First-principles data

GaN (wurtzite), In content 4.17% of cation sites, 0 GPa, Ga46In2N48 quasirandom supercell, single configuration / r2SCAN+rVV10 / mean Z*⊥(Ga), perpendicular to c 2.64 e / mean c-axis Born effective charge of Ga 2.77 e / mean Z*⊥(In), perpendicular to c 2.74 e / mean c-axis Born effective charge of In 2.90 e / mean Z*⊥(N), perpendicular to c -2.64 e / mean c-axis Born effective charge of N -2.78 e
NiSi2 film grown by thermal ALD from sequential Ni(PF3)4 and SiH4 exposures, in that order, on Si-terminated NiSi2(111), doses: 10 Pa for 2 s then 100 Pa for 10 s, with 5 s purges / a mean-field microkinetic model on optB88-vdW//rev-vdW-DF2 (worse than guessing on published processes) (remark: this model missed its lab check; no growth of NiSi2; that may be false, as this functional puts deposition too far uphill) / net Ni atom uptake per ALD cycle at 100 °C 0.00 atoms/nm² / net Si atom uptake per ALD cycle at 100 °C 0.00 atoms/nm² / net Ni atom uptake per ALD cycle at 400 °C 0.00 atoms/nm² / net Si atom uptake per ALD cycle at 400 °C 0.00 atoms/nm²